formula	space group	functional	remark	result
Sb2AsPO8	Pm	PBE+D3(BJ)	doubtful	mean distance from As to its 4 nearest neighbours 1.716 Å
Al3 As2 Ga2 In1 P4	P1, No. 1	DFT (PBEsol)	-	mean distance from As to its 4 nearest neighbours 2.481 Å
Al2 As1 Ga2 Sb3	Fmm2, No. 42	DFT (PBE)	-	mean distance from As to its 4 nearest neighbours 2.519 Å
As3 Ga3 In1 Sb1	Amm2, No. 38	DFT (PBE)	-	mean distance from As to its 4 nearest neighbours 2.571 Å
caesium dihydrogen arsenate	P2_1/m, No. 11	DFT (PBE)	-	mean distance from As to its 4 nearest neighbours 1.726 Å
As1 O5 Ta1	C2/c, No. 15	r2SCAN meta-GGA	-	mean distance from As to its 4 nearest neighbours 1.686 Å
Al2 As3 Ga2 N1	Cm, No. 8	DFT (PBE)	-	mean distance from As to its 4 nearest neighbours 2.474 Å
palladium diarsenide	C2/c, No. 15	DFT-LDA	-	mean distance from As to its 4 nearest neighbours 2.423 Å
As3 Ga3 In2 N2	C2, No. 5	DFT (PBEsol)	-	mean distance from As to its 4 nearest neighbours 2.497 Å; mean distance from N to its 4 nearest neighbours 2.097 Å
Al1 As1 In1 Sb1	Pm, No. 6	DFT (PBE)	-	mean distance from As to its 4 nearest neighbours 2.623 Å
Al3 As1 In5 P1 Sb6	Pm, No. 6	DFT (PBEsol)	-	mean distance from As to its 4 nearest neighbours 2.600 Å; mean distance from P to its 4 nearest neighbours 2.510 Å